First-principles data

* InGaZnO$_{4}$ (amorphous, low density, 5.53 g/cm³), O atom (bonded to 2 In and 1 Ga at 1.84 to 2.13 Å), quenched sample no. 4, free of defects: r2SCAN with semicore states (remark: such values missed their lab check; a learned potential made the glass) quadrupole coupling C_Q of ¹⁷O 4.56 MHz